Simulation summary

RhAuCu2 [P4/mmm]
functional: DFT (LDA)
volume: 13.1 Å³ per atom

VCo2Si3 [R3m, No. 160]
functional: DFT (r2SCAN)
volume: 12.9 Å³ per atom

Sr2Cu2GeSi [P4mm, No. 99]
functional: MACE-MPA-0 (machine-learned potential)
volume: 22.9 Å³ per atom

GdSI [Pmmn]
functional: rVV10
volume: 34.9 Å³ per atom

Sc4Te4Se [P-1, No. 2]
functional: MACE-MPA-0 (machine-learned potential)
volume: 26.5 Å³ per atom

Ba2SrLu2O5Te [I4/mmm]
functional: hybrid DFT (HSE06)
volume: 19.9 Å³ per atom

Sc3Rh2Pt [P4/mmm, No. 123]
functional: SevenNet-0 (machine-learned potential)
volume: 17.3 Å³ per atom

SnTiO3 [P2_1/m, No. 11]
functional: SevenNet-l3i5 (machine-learned potential)
volume: 15.3 Å³ per atom

V12AsP3 [Fm-3, No. 202]
functional: DFT-PBEsol
volume: 12.1 Å³ per atom

SrCaCu2As2 [P-3m1, No. 164]
functional: hybrid DFT (HSE06)
volume: 21.3 Å³ per atom

K2AgBr5 [I4mm, No. 107]
functional: MACE-MPA-0 (machine-learned potential)
volume: 34.6 Å³ per atom

Y2HfN3 [I4/mmm, No. 139]
functional: DFT-PBEsol
volume: 13.2 Å³ per atom